Computed values

- Na2PtI6 (space group R-3), -1.5% uniaxial strain along [11-20]: r2SCAN+D3(BJ) strain energy per atom 0.540 meV per atom, longitudinal stress in uniaxial tension (+) or compression (−) -0.332 GPa
- stannite Cu2ZnGeS4 (space group I-42m), (001) plane strained biaxially by -0.5%: r2SCAN meta-GGA strain energy per atom 0.292 meV per atom, half-trace of the in-plane stress tensor (compression negative) -0.514 GPa
- 3C-SiC (space group F-43m), (111) plane strained biaxially by +4.5%: LAK strain energy per atom 71.40 meV per atom, half-trace of the in-plane stress tensor (compression negative) 22.49 GPa
- AuAlS2 (space group R-3m), biaxially strained by +2% in the (0001) plane, cell otherwise fixed: r2SCAN meta-GGA strain energy per atom 7.243 meV per atom, half-trace of the in-plane stress tensor (compression negative) 2.955 GPa
- RbBrF2 (space group R-3m), (0001) plane strained biaxially by -0.75%: r2SCAN meta-GGA strain energy per atom 0.169 meV per atom, half-trace of the in-plane stress tensor (compression negative) -0.133 GPa
- NaIrTe2 (space group P63/mmc), +0.75% biaxial strain in the (0001) plane: DFT (PBEsol) strain energy per atom 1.100 meV per atom, half-trace of the in-plane stress tensor (compression negative) 0.911 GPa
- C54 RuAl2, -1.5% uniaxial strain parallel to [010]: mBEEF strain energy per atom 3.285 meV per atom, longitudinal stress in uniaxial tension (+) or compression (−) -5.131 GPa
- Sr2AsCl (space group R-3m), biaxially strained by +3% in the (0001) plane, cell otherwise fixed: DFT (PBEsol) strain energy per atom 13.61 meV per atom, half-trace of the in-plane stress tensor (compression negative) 2.273 GPa